Computed values

Compound	Space group	Method	Result
Ga10Ge2O19	Pm	r2SCAN	hole polaron level depth (ε_pol − E_VBM) 2.50 eV; hole self-trapping energy 1.068 eV
Cs2AsCl5	I4mm	r²SCAN+rVV10	hole polaron level depth (ε_pol − E_VBM) 1.80 eV; hole self-trapping energy 0.74 eV
Rb2SeS	Cmcm	r²SCAN+rVV10	hole polaron level depth (ε_pol − E_VBM) 0.61 eV; hole self-trapping energy 0.201 eV
VGaO4	I-4	r2SCAN	hole polaron level depth (ε_pol − E_VBM) 1.66 eV; hole self-trapping energy 0.73 eV; energy level above the VBM of a hole self-trapped on O 1.66 eV
RbZn4B3O9	P2/c	r2SCAN	hole polaron level depth (ε_pol − E_VBM) 1.81 eV; hole self-trapping energy 0.70 eV
WTe3O12	P-1	r2SCAN	hole polaron level depth (ε_pol − E_VBM) 1.68 eV; hole self-trapping energy 0.56 eV
V3RbO8	P2_1/m	r2SCAN	hole polaron level depth (ε_pol − E_VBM) 1.42 eV; hole self-trapping energy 0.53 eV; energy level above the VBM of a hole self-trapped on O 1.42 eV
Sr3B2O6	R-3c	r2SCAN	hole polaron level depth (ε_pol − E_VBM) 2.13 eV; hole self-trapping energy 0.75 eV
Bi2Ba2O5	P2_1/c	r2SCAN	hole polaron level depth (ε_pol − E_VBM) 1.05 eV; hole self-trapping energy 0.38 eV; energy level above the VBM of a hole self-trapped on O 1.05 eV
SrSiO3	Pm-3m	r2SCAN	hole polaron level depth (ε_pol − E_VBM) 1.36 eV; hole self-trapping energy 0.32 eV
dolomite-type SrSnB2O6	-	r2SCAN	hole polaron level depth (ε_pol − E_VBM) 2.21 eV; hole self-trapping energy 0.84 eV
HgMg3S4	P-43m	r2SCAN	hole polaron level depth (ε_pol − E_VBM) 1.15 eV; hole self-trapping energy 0.22 eV